CsKLiBi [R3m, No. 160]; SCAN+rVV10; ΔH_f -0.45 eV per atom
Ga₂Al₂AsSb₃ [P3m1, No. 156]; r2SCAN+SOC; ΔH_f -0.26 eV per atom